First-principles data

With HSE06 ΔSCF on r²SCAN+rVV10 geometries, we obtain for a surface Al atom (bonded to 5 O, and to O of the adsorbate; 0.2 Å below the adsorbate-free surface's top heavy atom) beside intact adsorbed MeOH on pristine (1-102) facet of α-phase Al2O3 (adsorbate coverage of 0.82 per nm²) an Al 2p3/2 chemical shift referenced to the substrate's own Al 2p3/2 line of 0.14 eV.